Computed values

| formula | symmetry | case | functional | remark | result | experiment |
|---|---|---|---|---|---|---|
| Hf2Zr2TaS10 | P-3m1 | neutral missing sulfur atom (v_{S}) (site 2 of 5), 45-atom supercell | r2SCAN | - | mean density of states in a window of roughly ±0.4 eV centred on EF 0.181 states/eV per atom | - |
| Cd2GeAs4 | Pnma | - | SevenNet-l3i5 (machine-learned potential) | - | heat of formation -0.10 eV per atom | - |
| Ca4Cu3Al | Pmm2 | silver-on-copper substitution (Ag_{Cu}) (site 1 of 3), 1-in-12 replacement | r2SCAN | - | mean density of states in a window of roughly ±0.4 eV centred on EF 0.627 states/eV per atom | - |
| Ag6ZnGa5 | C2/m | - | PET-OMAD-S (machine-learned potential) | - | volume per atom 16.3 Å3/atom | - |
| In2Al4AsSb5 | P1 | neutral antimony antisite on the indium site (Sb_{In}) (next to 1 As and 3 Sb), 24-atom supercell | PBEsol | - | calculated E_gap (HOMO-LUMO) 0.000 eV | - |
| Ni3Fe | P4/nmm | (100) surface, 7.3 Å film | PBEsol | - | E_vac − EF 4.47 eV | - |
| TiPt2CuAl2 (110) surface | P2/m | 11.3 Å thick film | PBEsol | - | surface energy per unit area 0.90 J/m² | - |
| SrCaGe (10-10) surface | P-62m | 13.9 Å thick film | HSE06 | doubtful: it includes the strain energy of another functional's geometry | surface energy per unit area 0.69 J/m² | - |
| Ag2In2GeSe6 | Cc | neutral missing germanium atom (v_{Ge}), supercell size: 44 atoms, reference: pure elements | SCAN+rVV10 | doubtful: it includes the strain energy of another functional's geometry | ΔEf 2.53 eV | - |
| Ca2Cu4GaSi3 | P-4m2 | neutral missing silicon atom (v_{Si}) (4-fold site), supercell size: 30 atoms, reference: pure elements | PBEsol | doubtful | ΔEf 1.83 eV | - |
| CdHg2SSe2 | Cmc2_1 | - | Stillinger-Weber (force field) | - | GH 24.61 GPa; polycrystalline Young's modulus (Hill) 64.40 GPa; Poisson's ratio νH in the Hill approximation 0.308; longitudinal wave speed cL in a polycrystal 3.507 km s⁻¹; polycrystalline shear wave velocity 1.846 km s⁻¹; elastic Debye temperature θD 204.9 K | - |
| V5Mo3 | P4/mmm | Hf substituting for Mo (site 2 of 2), 1 in 12 | r2SCAN | - | substitution energy 1.15 eV | - |
| Cs6TeSO8F2 | F-43m | - | PBEsol | - | calculated Eg 2.24 eV | - |
| BaZrSn2O7 | C2 | - | HSE06 | - | me* 0.46 mₑ | - |
| AgBS2 | P2_1 | - | PBEsol | - | smallest interatomic separation 1.790 angstrom | - |
| Al4Ta2C5 | C2/m | neutral missing carbon atom (v_{C}) (next to 4 Al), supercell size: 33 atoms, reference: pure elements | MACE-MPA-0 (machine-learned potential) | - | ΔEf 0.91 eV | - |
| La2PdAl2 | C2/m | (110) surface, 8.4 Å film | r2SCAN | - | mean NN distance 2.690 angstrom; slab thickness between the outermost nuclei 7.452 angstrom; smallest interatomic separation 2.439 angstrom | - |
| Fe4GaAl3 | Pmmm | Mn substituting for Fe (next to 6 Al and 2 Ga), 1 in 16 | PBEsol | - | substitution energy 0.18 eV | - |
| NiB | I41/amd | (110) surface, 5.2 Å film | HSE06 | - | E_vac − EF 5.40 eV | - |
| Y3IrO | Cmcm | - | HSE06 | - | mean density of states in a window of roughly ±0.2 eV centred on EF 0.412 states/eV per atom | - |
| IrNi5 (010) surface | Amm2 | 3.8 Å thick film | HSE06 | - | mean density of states in a window of roughly ±0.2 eV centred on EF 0.237 states/eV per atom; spin polarization ratio near the Fermi energy -2.44 %; highest spin magnetic moment among all atomic sites 1.317 μ_B | - |
| CoFe | R-3m | - | rSCAN | - | mean density of states in a window of roughly ±0.4 eV centred on EF 0.347 states/eV per atom; spin polarization ratio near the Fermi energy -27.25 %; highest spin magnetic moment among all atomic sites 3.161 μ_B | CoFe (ordered CsCl type, Pm-3m): ordered moment = 3.05 μB (for Fe, approximate) |
| MgInBi (110) surface | F-43m | 12.4 Å thick film | HSE06 | doubtful: it includes the strain energy of another functional's geometry | surface energy per unit area 0.51 J/m² | - |
| Ti4NbGa3 | I4/mmm | (100) surface, 10.9 Å film | vdW-DF2 | - | calculated Eg 0.00 eV | - |